Computed values

compound, symmetry, system, functional, remark, result
"Ru (0001), bare", -, "reaction Ru(EtCp)2 → C14H17Ru* + H* (by C-H scission; Ru(EtCp)2 = bis(ethylcyclopentadienyl)ruthenium) at a full inhibitor layer of trimethylamine (bound by NMe3 → C3H8N* + ½ H2; 3.2 per nm²), less one molecule per cell,, 1.57 nm² surface unit cell", r2SCAN+rVV10, not checked against measurements, "saddle-point energy relative to the isolated reactants -0.57 eV; E_a from the adsorbed state 0.41 eV; TS energy on the inhibited surface relative to that on the uninhibited surface, each at its best site 1.72 eV; energy of the adsorbed products relative to the separated reactants -1.20 eV"
amorphous InGaZnO4, -, "O atom (bonded to 1 In, 1 Ga and 1 Zn; 3.30 Å from the defect) at an O vacancy (charge +2; the missing O was bonded to 2 In and 1 Zn; nearest metals Zn at 2.1 Å, In at 2.2 Å, In at 2.4 Å, Ga at 3.1 Å and Ga at 3.4 Å)", DFT (r2SCAN), "not checked against measurements; a learned potential made the glass; without the cell's charged background, about 0.2 eV higher per unit of positive charge; with the core hole its sign may differ", "ΔE_B(O 1s, initial state) with respect to the pristine-film O average -0.28 eV; initial-state chemical shift of the O 1s XPS binding energy from the same atom's defect-free value 0.45 eV"
Si-Cl cleavage by HF₂⁻(aq) in SiCl₃-Cl, -, "microsolvated by 3 extra waters, 1 mol/L etchant, associative route", ωB97M-V/C-PCM//B3LYP-D4, this method missed its lab check; the change with temperature is unreliable, log10 of the reaction rate per bond in 1/s from the Eyring equation at 80 °C with 1 M etchant 4.7
Cu at the coincidence interface of Mo(001) with TiN(001), -, "one solute atom per 0.79 nm², matched at 8:9 surface cells, rotated by 45°, TiN strained by -0.7% and -0.7%", DFT (r2SCAN), "this method missed its lab check; an idealized interface, with no sites tried inside the TiN", "free-surface minus interface segregation energy per solute atom (Rice-Wang, negative = embrittling), with the solute on the TiN fracture surface 3.41 eV; change in work of separation per unit area, solute on the TiN fracture surface 0.69 J m⁻²"
amorphous oxide of In and Ga in the atomic ratio 1:5, -, "O atom (neighbours Ga at 1.86 Å (which has 5 O), Ga at 1.93 Å (4 O), In at 2.07 Å (6 O); 3.8 Å from the defect) at an O vacancy holding two H (charge 0; as two H on metals; the missing O was bonded to 3 Ga; nearest metals Ga at 2.0 Å, Ga at 2.0 Å, Ga at 2.5 Å, Ga at 3.2 Å and Ga at 3.6 Å)", HSE06 ΔSCF on r2SCAN geometries, not checked against measurements; a learned potential made the glass, O 1s core-level binding energy shift relative to the O average in the defect-free film -0.45 eV
5-layer stack of WS2 in AbA BcB AbA BcB CbC stacking, -, "anion positions in capital letters, lowest atomic plane first", HSE06 on r2SCAN+rVV10 geometries, not checked against measurements, Γ-point valence band edge referenced to the upper vacuum level -5.544 eV; fraction of the VBM state localized on layer 1 from the bottom 6 %; fraction of the VBM state localized on layer 2 from the bottom 26 %; fraction of the VBM state localized on layer 3 from the bottom 35 %; fraction of the VBM state localized on layer 4 from the bottom 26 %; fraction of the VBM state localized on layer 5 from the bottom 6 %
uncovered Cu(111) surface, -, "etch step CF4(g) → CF3 (on 1 Cu) + F (on 3 Cu) (CF4 breaking its C-F bond), surface unit cell of 0.88 nm²", transition-state theory on RPBE//r2SCAN+rVV10, not checked against measurements, log10 of the rate per empty site in s⁻¹ for gas-phase reactant at 1 Torr crossing the barrier at 25 °C -32.1; log10 of the rate per empty site in s⁻¹ for gas-phase reactant at 1 Torr crossing the barrier at 250 °C -16.4; log10 of the rate per empty site in s⁻¹ for gas-phase reactant at 1 Torr crossing the barrier at 600 °C -7.9
beta-Si₃N₄, -, "osmium-for-silicon substitution (Os_Si), N↑ − N↓ equivalent to 2 μB at q = +2 and 1 μB at q = +1", HISS, the spin is unsure; this method missed its lab check, (2+/+) CTL above the VBM 0.40 eV; (2+/+) CTL below the CBM 6.22 eV
amorphous oxide of Ga and Zn in the atomic ratio 1:1, -, "Zn atom (bonded to 4 O at 1.89 to 2.05 Å) (the higher in coupling of 2 such), quenched structure 1, no defects", LAK on r2SCAN geometries, such values missed their lab check; a learned potential made the glass, ⁶⁷Zn C_Q 24.1 MHz
polar orthorhombic (Pca21) HfO₂ with Sr on 3.12% of the cation sites and compensating vacancies on 1.56% of the O sites, -, "film orientation (111), biaxial strain -2%, one Hf₃₁SrO₆₃ SQS, switching path: uniform, via tetragonal", DFT-PBEsol, not checked against measurements; the tetragonal structure is distorted, "energy barrier for polarization reversal 54.8 meV per formula unit; E_reversed − E_initial (dopants fixed in place) 37.1 meV per formula unit; spontaneous polarisation along c, taken as half the switched charge 53.2 μC/cm²"
"hydroxylated α-cristobalite SiO₂(101) (single silanols, 4.9 OH/nm²)", -, "gain peak (mostly the scissor of CH2 bonded to C and Si) in the infrared difference spectrum (after less before, reacting groups only, field normal to the surface, 20 cm-1 line width) of the step O-H* + Si(nPr)(OMe)3 → O-Si(nPr)(OMe)2* + MeOH, 1.6 nm² supercell", r2SCAN+rVV10, not checked against measurements; the product may have lower forms, "gain in integrated IR intensity per cell, taken as that of one line of matching height 5.3 km/mol"
H/Ge(110) at a coverage of one H on every top-layer Ge atom, -, "etch step (*Ge)(*GeH)2GeH + HF(g) → (*Ge)(*GeH)2GeF + H2(g) (HF replacing H), 1.36 nm² supercell", transition-state theory on HSE06-D3(BJ)//r2SCAN+rVV10 with a CCSD(T) cluster correction, r2SCAN+rVV10 missed its lab check on barriers, "log10 reaction rate (s⁻¹ per free site, from gas, 1 Torr, 25 °C) -24.7; log10 reaction rate (s⁻¹ per free site, from gas, 1 Torr, 250 °C) -12.6; log10 reaction rate (s⁻¹ per free site, from gas, 1 Torr, 600 °C) -6.1"
Ir-for-Ta substitution in amorphous Ta₃₆Si₁₄N₅₀, -, "mean across local environments, one per site", RPBE on r2SCAN geometries, not checked against measurements; a learned potential made the glass; only 1 site gave a value, "formation energy of the substitutional atom, bulk Ir and Ta references 1.53 eV"
MoSi2, I4/mmm, "free-standing 0.78 nm thick (001) film, 6 atomic layers, both faces Si-terminated and cut 1.29 Å above the next Mo layer, with 9.7 F atoms/nm² adsorbed in an ordered layer on the top face", RPBE on rescaled r2SCAN geometries, not checked against measurements, "energy of adsorption per fluorine atom from 1/2 F₂, negative when bound, neglecting zero-point vibrations -4.10 eV"
amorphous In-Ga-Zn oxide (In:Ga:Zn = 1:3:2), -, "O atom (bonded to 1 In and 2 Ga; 3.95 Å from the defect) at interstitial H (charge +1; as a hydroxyl; nearest metals Ga at 2.5 Å, Ga at 2.6 Å, In at 2.9 Å, In at 3.3 Å and Zn at 3.5 Å)", HSE06 on r2SCAN geometries, such values missed their lab check; a learned potential made the glass, electric quadrupole coupling constant C_Q of the O-17 nucleus 5.36 MHz
Ti adatom on Mo(110), -, -, DFT-PBEsol, the same calculation in r2SCAN+rVV10 missed its lab check on metal adatoms, "E_ads (vs. isolated atom, negative = bound) -5.622 eV"